Simulation summary

a-In–Ga–Zn–O with cation ratio In:Ga:Zn = 2:1:2, O atom (bonded to 1 In, 1 Ga and 1 Zn; 3.58 Å from the defect) at interstitial H (charge -1; as a hydroxyl; nearest metals In at 2.6 Å, In at 2.7 Å, Ga at 2.7 Å, In at 2.8 Å and In at 3.0 Å) | r2SCAN (remark: such values missed their lab check; a learned potential made the glass; it may ionize in a larger cell; metals trap two of the electrons, and in HSE06 such forms are almost never as stable as charge +1; includes a lasting rearrangement of the glass) | quadrupole coupling C_Q of ¹⁷O: 6.03 MHz | field-gradient asymmetry η: 0.66
monoclinic HfO2, complex of Mg on the Hf site and a vacant O site, O sublattice position coordinated by 3 Hf atoms, mean separation 2.08 Å, total spin magnetization 1 μB (charge state +1), 0 μB (charge state 0) | r2SCAN (remark: one charge is never the lowest (negative U)) | mass-weighted displacement ΔQ between the charge states (+1/0): 2.84 amu^½ Å | largest displacement of an atom between the charge states (+1/0): 0.22 Å
Al diffusion along the coincidence interface of Cu(111) with Al-terminated α-Al2O3(0001), 13:4 surface unit cells, twist angle 13.9°, in-plane strain in Al2O3 of -4.2% and -4.2% | RPBE (remark: the same calculation in r2SCAN missed its lab check; an idealized interface; the cell's two interfaces act on each other across the thin layer) | energy of the substitutional Al above the most stable state of Al there: 0.21 eV | energy of the Al interstitial or interstitialcy above the most stable state of Al there: 0.97 eV
amorphous oxide of In and Ga in the atomic ratio 1:2, Ga atom (bonded to 4 O; 3.69 Å from the defect) at an O vacancy holding one H (charge +1; as H on metal; the missing O was bonded to 1 In and 2 Ga; nearest metals Ga at 1.9 Å, In at 2.2 Å, Ga at 2.3 Å, Ga at 3.1 Å and Ga at 3.7 Å) | HSE06 on r2SCAN geometries (remark: such values missed their lab check; a learned potential made the glass) | quadrupole coupling C_Q of ⁷¹Ga: 18.4 MHz
post-reactive complex for TaI5 + GeH4 → TaHI4 + GeH3I (ligand exchange, gas phase), S = 0 | ωB97X-D3(BJ) | Ta-I distance (bond that the reaction breaks): 2.97 Å | Ta-I Mayer bond order (bond that the reaction breaks): 0.48 | Ge-H distance (bond that the reaction breaks): 2.68 Å | Ge-H Mayer bond order (bond that the reaction breaks): 0.03 | Ta-H distance (bond that the reaction forms): 1.73 Å | Ta-H Mayer bond order (bond that the reaction forms): 0.89
clean β-Ga2O3 (010) surface, ordered monolayer of the carboxylic acid C5H10O2 (R-COOH → RCOO* + H*, R = butyl, H* on a surface anion), 4.37 molecules/nm², 3 per cell | rev-vdW-DF2 (remark: this kind of calculation missed its lab check; such tilts were far too large) | mean tilt of the tails from the surface normal: 45.3 degrees
clean AlN(10-10), intact adsorbed CF2, areal coverage of 1.08 per square nanometer | r2SCAN on r2SCAN+rVV10 geometries (remark: at best metastable, as a reacted form is lower) | shift of the vacuum level by the adsorbate (relative to the adsorbate-free surface): 0.57 eV
amorphous Ga-Zn oxide (Ga:Zn = 1:5), O atom (bonded to 1 Ga and 2 Zn; 2.87 Å from the defect) at an O vacancy (charge +2; the missing O was bonded to 4 Zn; nearest metals Zn at 2.1 Å, Zn at 2.4 Å, Zn at 2.6 Å, Zn at 3.0 Å and Ga at 3.2 Å) | LAK on r2SCAN geometries (remark: such values missed their lab check; a learned potential made the glass; includes a lasting rearrangement of the glass) | quadrupole coupling C_Q of ¹⁷O: 3.92 MHz